Simulation summary

Formula; Space group; Case; Theory; Remark; Result
polar orthorhombic (Pca21) Hf0.5Zr0.5O2 with N on 3.12% of the anion sites and compensating vacancies on 1.56% of the O sites; -; stress-free, one quasi-random Hf16Zr16O61N2 cell, single domain, axis 1 the long one and 3 along the polarization as counted from fluorite; PBEsol; not checked against measurements; "stiffness tensor element c44 81 GPa; stiffness tensor element c55 84 GPa; stiffness tensor element c66 117 GPa"
surface step MoO2(acac)* → MoO2* + acac* on the Mo(321) surface; -; acac: acetylacetonate; optB88-vdW//rev-vdW-DF2; "the same calculation in rev-vdW-DF2 missed its lab check; a lower path, on which other bonds change too, may exist; a much lower path may exist"; energy barrier for the surface reaction from the adsorbed initial state 1.53 eV
indium gallium zinc oxide (InGaZnO4); P2/m; nearest-neighbor F(i)–H(i) pair, with its cations ordered, net spin 1 μB at charge +1 and 0 μB at charge 0; DD-r2SCAN; "the same atoms are lower as another defect; such values missed their lab check"; FWHM at 0 K of the luminescence from electron capture by a centre of charge +1 0.56 eV
4H-SiC; P6_3mc; nearest-neighbor C(i)–H(i) pair, 4H polytype, charge +1, Cs symmetry, local vibrational mode: the 3rd highest of 6, a bend or wag of H across its bond to C; PBEsol at r2SCAN's lattice; -; harmonic wavenumber ν̃ 1371 cm^-1
isolated neutral Ti–Zn diatomic system; -; lowest electronic state found, positive if the Zn end is positive; scalar-relativistic r2SCAN; -; "dipole moment at a separation of 1.8 Å -1.01 D; dipole moment at a separation of 2 Å -0.65 D; dipole moment at a separation of 2.2 Å -0.63 D; dipole moment at a separation of 2.4 Å -0.71 D"
bilayer of α-In2Se3-type Ga2Se3 (fourfold side down) in AbBcA CaAbC stacking; -; sites lettered from the bottom, anions in capitals; HSE06-D3(BJ) on r2SCAN+rVV10 geometries; "not checked against measurements; sensitive to the layer spacing, which this method didn't relax"; energy relative to AbBcA BcCaB stacking 11.56 meV per unit cell
molybdenum silicide (MoSi2); I4/mmm; substitutional vanadium on the Mo site; PBEsol; not checked against measurements; "relative formation energy of V (most stable site = 0) under extreme Mo-rich conditions, at which a native defect forms at no energy cost 1.80 eV; relative formation energy of V (most stable site = 0) under extreme Si-rich conditions, at which a native defect forms at no energy cost 0.00 eV; defect formation energy relative to the lowest-energy V site, with chemical potentials halfway between their extremes 0.00 eV"
the gas-phase ion-pair formation e⁻ + Hf(SiCl3)Cl3 → Hf(SiCl3)Cl2⁺ (rearranged) + Cl⁻ + e⁻; -; -; PBE0-D3(BJ)//ωB97X-D3(BJ); not checked against measurements; thermodynamic threshold (T = 0 K) 7.98 eV
reaction Co(CH3CH(CH2)CH3)Cl* → Co(CH3C(CH2)CH3)Cl* + H* on Al/Co-terminated CoAl(110); -; -; harmonic transition-state theory on RPBE//rev-vdW-DF2; "the program warned about an electronic state; the barrier may be too low, as DFT didn't follow the whole path; the saddle is mainly another motion than the bond's breaking"; "log₁₀ of the forward rate constant kf (s⁻¹) at 200 °C 10.9; log₁₀ of the forward rate constant kf (s⁻¹) at 300 °C 11.3; log₁₀ of the forward rate constant kf (s⁻¹) at 400 °C 11.6"
the reaction CH3C(C)CC(CH)CH3* → CH3C(C)CH* + CH3CC* on Ru(10-11); -; -; harmonic transition-state theory on optB88-vdW//rev-vdW-DF2; the same calculation in rev-vdW-DF2 missed its lab check on barriers; "log₁₀ of the forward rate constant kf (s⁻¹) at 200 °C 4.6; log₁₀ of the forward rate constant kf (s⁻¹) at 300 °C 6.2; log₁₀ of the forward rate constant kf (s⁻¹) at 400 °C 7.2; common logarithm of the rate constant of the back reaction in s⁻¹ per site, at 300 °C and unit coverages 0.7"
elementary step CH* -> C* + H* on the Rh(211) surface; -; -; r2SCAN+rVV10//rev-vdW-DF2; "the same calculation in rev-vdW-DF2 missed its lab check; the slab's lower magnetic state isn't used"; energy barrier for the surface reaction from the adsorbed initial state 0.72 eV
gas-phase ion-pair formation e⁻ + Ru(OMe)2 → Ru(OMe)⁺ + OCH3⁻ + e⁻; -; -; ωB97M-V//ωB97X-D3(BJ); not checked against measurements; thermodynamic threshold (T = 0 K) 9.15 eV
Si-H bond breaking in SiH3-H (etch species: OH⁻, solvent: water); -; 3 further explicit waters, etchant at 1 mol/L, associative path; ωB97M-V/SMD//B3LYP-D4; "this method missed its lab check; the change with temperature is unreliable"; "ΔG‡(80 °C, largest rise from reactants or any earlier minimum) 74.3 kJ mol⁻¹; log10 of the per-bond transition state theory rate in s⁻¹ at 80 °C in 1 M etchant 1.9"
Si-Si cleavage reaction between F⁻(aq) and the Si(OH)2F-SiH3 cluster model of silicon; -; 3 further explicit waters, etchant at 1 mol/L, associative path; ωB97M-V/SMD//B3LYP-D4; this method missed its lab check; "ΔG‡(25 °C, largest rise from reactants or any earlier minimum) 50.4 kJ mol⁻¹; log10 of the per-bond transition state theory rate in s⁻¹ at 25 °C in 1 M etchant 4.0; base-10 logarithm of the second-order rate constant per bond in L/(mol·s) from the Eyring equation at 25 °C and infinite dilution 4.2"
transition state of the gas-phase protolysis WH2Cp2 + HCl → WHCp2Cl + H2; -; singlet path; ωB97X-D3(BJ); -; "incipient H–H bond length 0.79 Å; H-H Mayer bond order (forming bond) 0.78"
amorphous 2:1:2 indium-gallium-zinc oxide; -; "In atom (bonded to 6 O; 3.04 Å from the defect) at interstitial H (charge -1; as a hydroxyl; nearest metals Zn at 2.4 Å, Zn at 2.4 Å, Zn at 2.6 Å, In at 2.9 Å and In at 3.0 Å)"; LAK on r2SCAN geometries; "such values missed their lab check, which had only other elements; a learned potential made the glass; it may ionize in a larger cell; metals trap two of the electrons, and in HSE06 such forms are almost never as stable as charge +1; includes a lasting rearrangement of the glass"; C_Q(¹¹⁵In) 214 MHz